Calculated properties

With r²SCAN on r²SCAN+rVV10 geometries, we obtain for the reaction In-O + H2O → In-OH + H-O of one molecule with one In-O bond in amorphous InGaZnO4 (at one 2.09 Å bond picked as typical, with the attacked In bonded to 5 O, and the leaving O to 1 Ga, 1 Zn and 1 In at angles of 102° and 137° to the bond) (remark: not checked against measurements; a learned potential made the glass; other bonds change too; the search is unsure in glasses with a metal) a pre-reactive complex energy relative to the separated reactants (free molecule and empty glass) of -0.10 eV. Calculations on the reaction [C2H3O2]* + Ru(acac)2(CO)2 → [C2H3O2]Ru(acac)2(CO)* + CO (Ru(acac)2(CO)2 = bis(acetylacetonato)dicarbonylruthenium) at a full inhibitor layer of acetic acid (bound by AcOH + OH* → C2H3O2* + H2O; 3.4 per nm²), less one molecule per cell, on a-SiO<sub>2</sub> with a surface OH coverage of 4.1 per nm² (supercell area of 1.45 nm²) with r²SCAN+rVV10 (remark: an unconfirmed saddle; one patch of a glass that a learned potential made; the slab has a lower form) yield a Bader net atomic charge of the reacting O at the saddle point of -1.20 e, a Bader net atomic charge of the reacting Ru at the saddle point of 1.41 e and a Bader net atomic charge of the reacting C at the saddle point of 1.19 e.